Calculated properties

| Crystal | Space group | Method | Result |
|---|---|---|---|
| MgSnF₆ | Fm3̄m, no. 225 | LDA | G_Hill 38.99 GPa; Young's modulus E in the Hill approximation 102.3 GPa; elastic stiffness c11 229.3 GPa; elastic stiffness c12 21.33 GPa; elastic stiffness c44 17.32 GPa |
| Ni₂Sn | Fd3̄m, no. 227 | GGA-PBEsol | G_Hill 38.98 GPa; Young's modulus E in the Hill approximation 107.8 GPa; elastic stiffness c11 175.4 GPa; elastic stiffness c12 143.5 GPa; elastic stiffness c44 69.86 GPa; Poisson's ratio from the Hill-averaged bulk and shear moduli 0.383 |